First-principles data

[DFT-r2SCAN] Y2IrNi(110) in Fm-3m, 9.5 Å thick film: workfunction = 3.36 eV
[DFT-PBEsol] Ta5Nb2Ni6, film with its surfaces parallel to the (10-11) planes, ≈8-Å-thick layer with the outermost Nb substituted by Mo, indices in the ordered crystal's lattice basis: workfunction = 4.53 eV
[DFT-PBEsol] Ni3AuSn6(11-20) in R-3m, 8.5 Å thick film: workfunction = 4.54 eV
[DFT-PBEsol] In2Te, film with its surfaces parallel to the (100) planes, ~9 Å thick, outermost In replaced by Tl: workfunction = 3.62 eV
[DFT-PBEsol] VTaC2(100) in C2/m, 6.5 Å thick film: workfunction = 3.82 eV
[DFT-PBEsol] MgSc2Fe(110) in P4/mmm, 6.6 Å thick film: workfunction = 3.71 eV
[DFT-r2SCAN] half-Heusler CaAuBi(110), 9.7 Å thick film: workfunction = 3.38 eV
[DFT-HSE06] Ti6Ni2N(100) in C2/m, 10.1 Å thick film: workfunction = 4.71 eV